1. HgAg2GeS2Se2 (Fmm2): PET-MAD-S 1.6 (machine-learned potential) shear modulus (Hill average) 14.44 GPa, Young's modulus (Hill average) 39.55 GPa, Poisson's ratio (Hill average) 0.370, longitudinal speed of sound in a polycrystal 3.431 km/s, transverse speed of sound in a polycrystal 1.560 km/s, elastic Debye temperature 179.3 K
2. Hf2AsP(11-20) surface (R3m), 10.9 Å film: mBEEF work function 4.00 eV
3. MgPSe3 (R-3): MVS calculated smallest direct gap 2.792 eV
4. Y6SiSe3S2 (C2/m): r²SCAN volume 23.3 Å³/atom
5. CuBa2O4(001) surface (I4/mmm), 6.4 Å film: WC work function 2.98 eV
6. Mg4BaGeSi2 (P4/mmm), neutral magnesium on the germanium site, 32-atom cell: LDA density of states within about 0.4 eV of the Fermi level 0.246 states/eV per atom
7. Sc2SbSe (P-6m2), Bi substituting for Sb, 1 in 12: HSE06 substitution energy 0.69 eV
8. GaInAg2Ca4(11-20) surface (R-3m), 7.8 Å film: r²SCAN+SOC (remark: doubtful: it includes the strain energy of another functional's geometry) surface energy 0.73 J/m2